DFT results

With AM05, we obtain for the (110) Ag4 Al1 Zn5 surface (P4/mmm) (7.9 Å thick film) a work function of 3.95 eV.

Calculations on the (100) Ge1 In5 surface (Cmmm) (10.6 Å thick film) with HSE03 yield a work function of 3.85 eV.